Simulation summary

monoclinic HfO2 (P2_1/c), Zr-vacancy pair (Zr_Hf–V_O), O site surrounded by 4 Hf atoms averaging 2.20 Å away, m_tot(q = -1) = 1 μB, m_tot(q = -2) = 0 μB by DD-r2SCAN (remark: the spin is unsure; such values missed their lab check) → optical ionization energy (vertical) for electron detrapping from charge -2 1.16 eV